Simulation summary

CH3CH(CH3)OH* dissociation to CH3CH(CH2)OH* + H* on Br/Mo(110) with 5.3 Br atoms/nm², slab cell with a surface area of 1.12 nm²
functional: rev-vdW-DF2
remark: this method missed its lab check on clean surfaces' barriers; any barrier to entering the layer is left out
energy of the transition state relative to the gas-phase reactant: 0.13 eV

the reaction Ir(MeCp)(chd)* → Ir(chd)* + (MeCp)* on Ir(211) precovered with 1.6 (MeCp) per nm², 1.82 nm² cell, chd: 1,3-cyclohexadiene
functional: r2SCAN+rVV10//rev-vdW-DF2
remark: the same calculation in rev-vdW-DF2 missed its lab check on clean surfaces' barriers
energy of the transition state relative to the gas-phase reactant: -3.21 eV
energy of the transition state less that on the clean surface, both relative to the gas: 1.51 eV

SiHCl3* → SiCl3* + H* on Br-precovered, Si-terminated tetragonal WSi2(112) (6.4 Br/nm²), slab cell with a surface area of 1.24 nm²
functional: r2SCAN+rVV10//rev-vdW-DF2
remark: the same calculation in rev-vdW-DF2 missed its lab check on clean surfaces' barriers; the layer has a lower arrangement that the search missed; the barrier may be too high, as the path starts above the reactants' lowest state; the surface itself rearranges; the layer rearranges into a higher form than its reference, and a lower one may exist
energy of the transition state relative to the gas-phase reactant: 1.30 eV
energy of the transition state less that on the clean surface, both relative to the gas: 1.19 eV

elementary step HCOOH* ⟶ HCOO* + H* on a Ru(10-15) surface precovered with trimethylenemethane, C(CH2)3, at 2.2 nm⁻², 1.35 nm² cell, tmm: trimethylenemethane
functional: rev-vdW-DF2
remark: this method missed its lab check on clean surfaces' barriers; the layer has a lower arrangement that the search missed; the barrier may be too high, as the path starts above the reactants' lowest state; counts from the reactant's rearranged layer; the top may be too high, as its layer is in a higher form than the reactant's; the search may have missed a lower arrangement of the layer; any barrier to entering the layer is left out
energy of the transition state relative to the gas-phase reactant: -0.57 eV

the reaction Cu(acac)2* → Cu(CH3C(O)CHC(CH2)O)(acac)* + H* on Al-terminated θ-CuAl2(001) precovered with 2.7 CH3CH(CH2)CH3 per nm², 1.83 nm² cell, acac: acetylacetonate
functional: optB88-vdW//rev-vdW-DF2
remark: the same calculation in rev-vdW-DF2 missed its lab check on clean surfaces' barriers; the surface itself rearranges; the layer rearranges into a higher form than its reference, and a lower one may exist; the search may have missed a lower arrangement of the layer
energy of the transition state relative to the gas-phase reactant: -3.94 eV

the reaction Al(CH3)2Cl* → Al(CH3)2* + Cl* on Al-terminated Al3Ti(110) precovered with 3.6 N(CH3)2 per nm², 1.4 nm² cell
functional: optB88-vdW//rev-vdW-DF2
remark: the same calculation in rev-vdW-DF2 missed its lab check on clean surfaces' barriers; the layer rearranges into a higher form than its reference, and a lower one may exist; any barrier to entering the layer is left out
energy of the transition state relative to the gas-phase reactant: -0.35 eV

surface reaction Co(CO)4(ads) → Co(CO)3(ads) + CO(ads) on Co/Si-terminated CoSi(100) with preadsorbed Si at a coverage of 13.7 nm⁻², slab cell with a surface area of 1.17 nm²
functional: rev-vdW-DF2
remark: this method missed its lab check on clean surfaces' barriers; the saddle has no imaginary mode on a rigid slab; the surface itself rearranges
energy of the transition state relative to the gas-phase reactant: -2.10 eV

SiF3CH3* → CH3* + SiF3* on the Ni/Si-terminated NiSi(010) surface (b < a < c)
functional: RPBE//rev-vdW-DF2
remark: only an estimate, as no saddle converged
energy of the transition state relative to the gas-phase reactant: 1.62 eV

Rh(acac)3* ⟶ Rh(acac)2* + acac* over Rh(211) at an acac precoverage of 1.1 nm⁻², 1.78 nm² cell, acac: acetylacetonate
functional: rev-vdW-DF2
remark: this method missed its lab check on clean surfaces' barriers; any barrier to entering the layer is left out; DFT didn't follow the whole path
energy of the transition state relative to the gas-phase reactant: -1.30 eV

reaction Si3H8* → SiH3SiH2SiH2* + H* on Si-terminated PtSi(011) (axes b < a < c) precovered with 4.4 PF3 per nm², slab cell with a surface area of 1.58 nm²
functional: RPBE//rev-vdW-DF2
remark: the layer has a lower arrangement that the search missed; the search may have missed a lower arrangement of the layer; the saddle is mainly another motion than the bond's breaking
energy of the transition state relative to the gas-phase reactant: 1.40 eV

reaction Al(C2H5)3* → Al(C2H5)2* + C2H5* on Al-terminated γ-TiAl(110) precovered with 6.6 I per nm², slab cell with a surface area of 1.37 nm²
functional: RPBE//rev-vdW-DF2
remark: the surface itself rearranges; may include a further rebuilding of the surface; only an estimate, as no saddle converged
energy of the transition state relative to the gas-phase reactant: 2.47 eV

the reaction Ni(CH2CHCH2)(Cp)* → Ni(Cp)* + CH2CHCH2* on Al/Ni-terminated NiAl(110) precovered with 22.4 Ni per nm², 0.94 nm² cell
functional: RPBE//rev-vdW-DF2
remark: the surface itself rearranges; the layer rearranges into a higher form than its reference, and a lower one may exist; only an estimate, as no saddle converged
energy of the transition state relative to the gas-phase reactant: -1.20 eV

decomposition of AlCl3* to AlCl2* + Cl* over aluminum-terminated Al3Ta(110) with preadsorbed iodine (5.7 atoms/nm²), slab cell with a surface area of 1.4 nm²
functional: optB88-vdW//rev-vdW-DF2
remark: the same calculation in rev-vdW-DF2 missed its lab check on clean surfaces' barriers; any barrier to entering the layer is left out
energy of the transition state relative to the gas-phase reactant: -0.63 eV

reaction RuCl2(CO)3* → RuCl2(CO)2* + CO* on the Ru/Si termination of CsCl-type RuSi(110) precovered by Si at 14.4 per nm², slab cell with a surface area of 0.97 nm²
functional: RPBE//rev-vdW-DF2
remark: the barrier may be too high, as the path starts above the reactants' lowest state; only an estimate, as no saddle converged
energy of the transition state relative to the gas-phase reactant: 0.22 eV
energy of the transition state less that on the clean surface, both relative to the gas: 1.04 eV

reaction Al(CH3CH(CH2)CH3)3* → Al(CH3CH(CH2)CH3)2* + CH3CH(CH2)CH3* on Al-terminated RuAl(100) precovered with 1.9 CH3CH(CH2)CH3 per nm², slab cell with a surface area of 1.61 nm²
functional: optB88-vdW//rev-vdW-DF2
remark: the same calculation in rev-vdW-DF2 missed its lab check on clean surfaces' barriers; any barrier to entering the layer is left out
energy of the transition state relative to the gas-phase reactant: -1.20 eV

the reaction SiH3N(CH3)2* → N(CH3)2* + SiH3* on Si-terminated tetragonal MoSi2(112) precovered with 14.5 F per nm², 1.24 nm² cell
functional: optB88-vdW//rev-vdW-DF2
remark: the same calculation in rev-vdW-DF2 missed its lab check on clean surfaces' barriers; the layer has a lower arrangement that the search missed; the barrier may be too high, as the path starts above the reactants' lowest state; the surface itself rearranges; the layer rearranges into a higher form than its reference, and a lower one may exist; may include a further rebuilding of the surface
energy of the transition state relative to the gas-phase reactant: 1.91 eV
energy of the transition state less that on the clean surface, both relative to the gas: 2.75 eV

elementary step SiHCl3* → SiHCl2* + Cl* on the Cl-precovered (9.1 per nm²) Si-terminated NbSi2(10-12) surface, slab cell with a surface area of 1.53 nm²
functional: optB88-vdW//rev-vdW-DF2
remark: the same calculation in rev-vdW-DF2 missed its lab check on clean surfaces' barriers; the layer has a lower arrangement that the search missed; the surface itself rearranges; counts from the reactant's rearranged layer; the top may be too high, as its layer is in a higher form than the reactant's; the search may have missed a lower arrangement of the layer; may include a further rebuilding of the surface
energy of the transition state relative to the gas-phase reactant: 1.72 eV

surface step Si3H8* → SiH3SiH2SiH2* + H* on the Ni termination of δ-Ni2Si(100) (cell axes b < a < c) covered beforehand with 2.9 PF3 per nm², slab cell with a surface area of 1.05 nm²
functional: RPBE//rev-vdW-DF2
remark: the layer rearranges into a higher form than its reference, and a lower one may exist
energy of the transition state relative to the gas-phase reactant: -1.15 eV
energy of the transition state less that on the clean surface, both relative to the gas: 1.04 eV

dissociation of adsorbed HI into H and I on the mixed Al/Ir-terminated (110) surface of IrAl at a precoverage of 4.9 I per nm², slab cell with a surface area of 1.02 nm²
functional: r2SCAN+rVV10//rev-vdW-DF2
remark: the same calculation in rev-vdW-DF2 missed its lab check on clean surfaces' barriers; any barrier to entering the layer is left out
energy of the transition state relative to the gas-phase reactant: -0.44 eV

elementary step Ni(CH2CHCH2)2* → Ni(CH2CHCH2)(CH2CHCH)* + H* on the H-precovered (7.8 per nm²) Si-terminated NiSi2(111) surface, slab cell with a surface area of 1.15 nm²
functional: r2SCAN+rVV10//rev-vdW-DF2
remark: the same calculation in rev-vdW-DF2 missed its lab check on clean surfaces' barriers; the barrier may be too high, as the path starts above the reactants' lowest state; the layer rearranges into a higher form than its reference, and a lower one may exist
energy of the transition state relative to the gas-phase reactant: 0.19 eV
energy of the transition state less that on the clean surface, both relative to the gas: 1.98 eV

the reaction Ti(C6H6)2* → Ti(cyclo[CCHCHCHCHCH])(C6H6)* + H* on Si-terminated C54-TiSi2(111) precovered with 17.6 Ti per nm², 1.82 nm² cell
functional: RPBE//rev-vdW-DF2
remark: the surface itself rearranges
energy of the transition state relative to the gas-phase reactant: -1.49 eV
energy of the transition state less that on the clean surface, both relative to the gas: -2.49 eV

SiF2I2(ads) → SiFI2(ads) + F(ads) on Ti5Si3(0001) with mixed Si/Ti termination
functional: r2SCAN+rVV10//rev-vdW-DF2
remark: the same calculation in rev-vdW-DF2 missed its lab check; run without spin, with rev-vdW-DF2's change with spin added; the program warned about an electronic state; the barrier may be too low, as DFT didn't follow the whole path; it probably has a faster way to split
energy of the transition state relative to the gas-phase reactant: -2.45 eV

Si2Cl6(ads) → SiCl2SiCl3(ads) + Cl(ads) on CoSi2(110) with mixed Co/Si termination
functional: RPBE//rev-vdW-DF2
remark: DFT didn't follow the whole path
energy of the transition state relative to the gas-phase reactant: 1.27 eV